Calculated properties

| Formula | Space group | Theory | Remark | Effective mass of electrons [m_0] |
|---|---|---|---|---|
| AlIn₂Sc₃N₆ | Amm2 | DFT (PBEsol) | doubtful | 0.31 |
| HfZn₆O₈ | Fm3̄m | DFT (LDA) | - | 0.21 |
| BiBeNa | P6₃/mmc | BEEF-vdW | - | 0.09 |
| Zn₂Be₂Te₃S | Pm | SG4 | - | 0.31 |
| calcium silicon nitride | I4̄2d | DFT (LDA) | - | 1.35 |
| Li₂Be₂PBi | P4mm | DFT (PBEsol) | doubtful: the gap is so narrow that the bands may be inverted | 0.30 |
| MgCd₄S₃Te₂ | R3m | TASK | - | 0.21 |
| AuKH₂ | Immm | DFT (PBEsol) | - | 0.34 |
| Ga₃Al₂P₃Se₃ | Pm | DFT (PBEsol) | - | 0.23 |
| CdGeIn4O8 | R3m | DFT (r2SCAN) | - | 0.90 |
| SrCaPb2TeSeS2 | Pm | DFT (LDA) | - | 0.22 |
| Mg₂Cu₂Sr₃P₄ | P3̄m1 | hybrid DFT (HSE06) | - | 0.67 |
| BaCu2Te2 | I4/mmm | DFT (r2SCAN) | doubtful | 0.45 |
| RbCsHOCl | P1 | GAM | - | 0.44 |
| Mg6SSe5 | C2/m | SCAN+rVV10 | doubtful | 0.30 |
| copper(I) phosphate | P3̄m1 | DFT (r2SCAN) | - | 0.82 |
| Na₃Cs₃P₂ | R3̄m | BLYP | - | 0.14 |
| Pd₂Rb₃CsH₈ | P4̄ | DFT (r2SCAN) | - | 0.99 |
| Sr₅Ba₃Ge₁₆ | Pm | DFT (PBEsol) | - | 0.25 |
| zirconium germanate | Cmmm | mBEEF | - | 0.40 |
| Cs4Na2Li2Te3Se | Fmm2 | optB88-vdW | - | 0.23 |
| CaO₃ | Aea2 | DFT (LDA) | - | 1.35 |
| ZnSrBaP₂ | Cmc2₁ | hybrid DFT (HSE06) | - | 0.34 |
| Cd6S5Se | P31m | r2SCAN+D3(BJ) | - | 0.15 |
| RbClF2 | R-3m | DFT (r2SCAN) | - | 1.47 |
| Bi₂BeK₂Cs₂ | R3̄m | r2SCAN+D3(BJ) | - | 0.25 |
| AlZnMgCuTe₄ | I4̄ | DFT (r2SCAN) | - | 0.15 |
| SnSi₆C₇ | I4̄m2 | DFT (r2SCAN) | doubtful | 0.36 |
| AlScZn₃S₆ | R3m | r2SCAN+D3(BJ) | - | 0.70 |
| AlInLi₂Se₄ | I4̄ | hybrid DFT (HSE06) | - | 0.28 |
| CdPbSe₂ | Pmc2₁ | hybrid DFT (HSE06) | - | 0.48 |
| ZrBa₆Se₅S₃ | Fmm2 | DFT (r2SCAN) | - | 0.65 |